1. In5GaP3As3 (space group No. 6), neutral indium vacancy (VIn) (site 2 of 5), 24-atom host supercell: r2SCAN meta-GGA mean outward shift of the defect site's first shell of neighbours -0.238 Å, largest shift of a host atom 0.327 Å